Computed values

Calculations on holes in the valence band of Rb4OBr2 [I4/mmm] with HSE06 + spin-orbit coupling yield a maximum power factor per unit relaxation time (PF/τ) at 300 K of 28 ×10¹⁰ W/(m K² s), a maximum power factor per unit relaxation time (PF/τ) at 600 K of 52 ×10¹⁰ W/(m K² s) and a maximum power factor per unit relaxation time (PF/τ) at 900 K of 66 ×10¹⁰ W/(m K² s). With r2SCAN+rVV10, we obtain for claudetite (As2O3) [P21/c] (at 300 K) a phonon frequency below which 50% of the heat is carried for a grain size of 100 nm of 52 cm^-1 and a phonon frequency below which 90% of the heat is carried for a grain size of 100 nm of 487 cm^-1. Calculations on CaMg2SbN [P4/mmm] with DFT (r2SCAN) yield a c_v at 298 K of 0.491 J/g·K. With HSE06 + spin-orbit coupling, we obtain for VN [I4_1md] an intrinsic electrical conductivity divided by the relaxation time at 300 K of 0.0044 ×10¹⁸ per Ω m s, an intrinsic electrical conductivity divided by the relaxation time at 600 K of 0.36 ×10¹⁸ per Ω m s and an intrinsic electrical conductivity divided by the relaxation time at 900 K of 2.1 ×10¹⁸ per Ω m s. Calculations on SmB3O6 [C2/c] with DFT (r2SCAN) yield a shortest B–O bond length of 1.33 angstrom and a shortest Sm–O bond length of 2.35 angstrom. Calculations on holes in CaHfSiO5 [C2/c] with r2SCAN + spin-orbit coupling yield a thermopower at 300 K for a doping level of 1e+18 cm⁻³ of 726 μV K⁻¹, a thermopower at 300 K for a doping level of 1e+19 cm⁻³ of 528 μV K⁻¹, a thermopower at 300 K for a doping level of 1e+20 cm⁻³ of 328 μV K⁻¹ and a thermopower at 300 K for a doping level of 1e+21 cm⁻³ of 120 μV K⁻¹. With r2SCAN+U, we obtain for MgCo2(PO4)2 [P21/c] (at 300 K) a phonon thermal conductivity of 4.7 W/m-K, a κ_lat without phonon-isotope scattering of 4.7 W/m-K, a κ_lat (grain size 100 nm) of 3.5 W/m-K, a phonon thermal diffusivity of 2.1 mm²/s, a C_V/V of 2.25 MJ/(m³ K) and an anharmonic linewidth/frequency (heat-capacity-weighted, %) of 1.8. Calculations on ZnFeIrO6 [P-31c] with r2SCAN+U yield a 1D u_rms(Zn) at 298 K of 0.092 angstrom, a 1D u_rms(Fe) at 298 K of 0.076 angstrom, a 1D u_rms(Ir) at 298 K of 0.068 angstrom and a 1D u_rms(O) at 298 K of 0.084 angstrom. With DFT (r2SCAN), we obtain for the 4f core orbital of tantalum in Ta3N5 [Cmcm] (reference: tantalum, in space group 229) an E_B referred to the valence-band maximum (VBM) of 23.68 eV, a binding energy shift ΔE_B of 2.08 eV, an initial-state BE shift of 0.96 eV and a relaxation contribution to the binding energy shift of 1.12 eV. Calculations on CsRb4K3I8 [R-3m] with r2SCAN+rVV10 yield a first moment of the normalized cesium partial phonon density of states of 62 cm^-1, a first moment of the normalized rubidium partial phonon density of states of 69 cm^-1, a first moment of the normalized potassium partial phonon density of states of 95 cm^-1 and a first moment of the normalized iodine partial phonon density of states of 54 cm^-1. With DFT (r2SCAN), we obtain for MoCoB [Pnma] a dimensionless electron–phonon coupling (EPC) strength λ of 0.12, a proportion of the total e-ph coupling strength λ carried by the three lowest-lying branches of 9 %, a T_c of 0.00 K, a T_c (anisotropic) of 0.00 K, a phonon-enhanced Sommerfeld coefficient of 1.6 mJ/(K² mol of formula units) and a spin-summed density of states at the Fermi energy of 0.20 per eV per atom. With HSE06 + spin-orbit coupling, we obtain for mobile electrons in BaAlSiH [P3m1] a thermopower at 900 K for a doping level of 1e+18 cm⁻³ of -654 μV K⁻¹, a thermopower at 900 K for a doping level of 1e+19 cm⁻³ of -467 μV K⁻¹, a thermopower at 900 K for a doping level of 1e+20 cm⁻³ of -271 μV K⁻¹ and a thermopower at 900 K for a doping level of 1e+21 cm⁻³ of -99 μV K⁻¹. Calculations on holes in the valence band of ordered Cd0.25Zn0.75Te [P-43m] with HSE06 + spin-orbit coupling yield a thermopower at 600 K for a doping level of 1e+18 cm⁻³ of 555 μV K⁻¹, a thermopower at 600 K for a doping level of 1e+19 cm⁻³ of 358 μV K⁻¹, a thermopower at 600 K for a doping level of 1e+20 cm⁻³ of 175 μV K⁻¹ and a thermopower at 600 K for a doping level of 1e+21 cm⁻³ of 58 μV K⁻¹. With r2SCAN + spin-orbit coupling, we obtain for mobile electrons in AgP2 [P2_1/c] (remark: The undoped crystal's own electrons and holes change the coefficient by 10 μV/K or more up to 10¹⁸ per cm³ at 900 K, and the second set's often at heavier doping and lower temperature too. Those values hang on the gap, and on giving electrons and holes the same relaxation time. r2SCAN usually makes a gap too narrow. HSE06 gives these bands a gap of 1.23 eV) a highest power factor normalised by the relaxation time at 300 K with a Seebeck coefficient of magnitude no less than 100 microvolts per K of 7.5 ×10¹⁰ W/(m K² s). With HSE06 + spin-orbit coupling, we obtain for Sc2S3 [C2/c] an intrinsic Seebeck coefficient at 900 K with DOS scattering of -404 μV K⁻¹. With r2SCAN and HSE06, we obtain for CoCr2Se3S [Cm] (remark: signs depend on the cell's orientation) a piezoelectric modulus d31 of 0.4 pC/N, a piezoelectric modulus d32 of -0.2 pC/N, a piezoelectric modulus d33 of 0.1 pC/N and a piezoelectric modulus d35 of 1.3 pC/N. Calculations on holes in the valence band of ordered Mg0.25Cd0.75S [P-43m] with r2SCAN + spin-orbit coupling yield a maximum power factor per unit relaxation time (PF/τ) at 300 K of 20 ×10¹⁰ W/(m K² s), a maximum power factor per unit relaxation time (PF/τ) at 600 K of 55 ×10¹⁰ W/(m K² s) and a maximum power factor per unit relaxation time (PF/τ) at 900 K of 85 ×10¹⁰ W/(m K² s). Calculations on ErAl3(BO3)4 [R32] (at 300 K) with DFT (r2SCAN) yield a heat-carrier mean free path (median) of 19 nm, a median v_g of heat-carrying phonons of 3.2 km s⁻¹ and a median heat-carrier lifetime of 5.5 ps. Calculations on NaSrAs [P-62m] with r2SCAN+rVV10 yield a formation enthalpy of -1.07 eV atom⁻¹. Calculations on Na2Ca3Si3O10 [C2/c] (T = 600 K) with DFT (r2SCAN) yield a frequency at 50% cumulative lattice thermal conductivity of 68 cm^-1 and a frequency at 90% cumulative lattice thermal conductivity of 224 cm^-1. Calculations on Lu2Cu2O5 [Pna2_1] with r2SCAN and HSE06 yield a second-order elastic constant C11 of 240 GPa, a second-order elastic constant C12 of 79.3 GPa, a second-order elastic constant C13 of 117 GPa, a second-order elastic constant C22 of 212 GPa, a second-order elastic constant C23 of 89.7 GPa and a second-order elastic constant C33 of 247 GPa. Calculations on Ba2Sc2O5 [Ima2] with DFT (r2SCAN) (remark: signs depend on the cell's orientation) yield a Pockels tensor component r33 of -2.73 pm/V, a Pockels tensor component r13 of 2.23 pm/V, a Pockels tensor component r51 of 1.87 pm/V, a Pockels tensor component r42 of 0.96 pm/V and a Pockels tensor component r23 of 0.82 pm/V. Calculations on β-GaSe (T = 600 K) with r2SCAN+rVV10 yield a phonon thermal conductivity of 8.2 W/m-K, a κ_lat without phonon-isotope scattering of 8.4 W/m-K, a κ_lat (grain size 100 nm) of 4.8 W/m-K, a phonon thermal diffusivity of 5.0 mm²/s, a C_V/V of 1.66 MJ/(m³ K) and an anharmonic linewidth/frequency (heat-capacity-weighted, %) of 1.7. With DFT (r2SCAN), we obtain for B4TeO8 [C2/c] (T = 600 K) a percentage ratio of third-order to harmonic forces under classical thermal sampling of 14, a percent of heat-carrying phonon scattering due to four-phonon processes of 9 and an off-diagonal contribution to lattice thermal conductivity in percent of 18.